Simulation summary

Q: What does PBE+D3(BJ) give for a free-standing 2D crystal of MoReS₃Se (space group Pm) (2 layers) (remark: doubtful)?
A: The work function is 4.47 eV.